Simulation summary

compound, method, remark, result
InAs/Hg0.3125Mg0.6875S0.5Te0.5 on GaSb(110), HSE06 + SOC, -, valence-band offset (first layer minus the second layer) 0.556 eV; calculated band gap of the first layer 0.253 eV; calculated band gap of the second layer 1.617 eV
"LaAlO3/AgSbO3 heterostructure, pseudomorphic on LaAlO3(001)", a dielectric-dependent hybrid + SOC, -, valence-band offset (first layer minus the second layer) -0.728 eV; calculated band gap of the first layer 5.680 eV; calculated band gap of the second layer 1.237 eV
In0.1875Al0.625Ga0.1875N/GaN on GaN(0001), HSE06 + SOC, this method failed a lab check: barrier for holes, valence-band offset (first layer minus the second layer) -0.267 eV
"SrSn0.5Ti0.5O3/LaGa0.5In0.5O3 heterostructure, pseudomorphic on KTaO3(001)", a dielectric-dependent hybrid + SOC, -, valence-band offset (first layer minus the second layer) -0.264 eV; calculated band gap of the first layer 5.191 eV; calculated band gap of the second layer 5.373 eV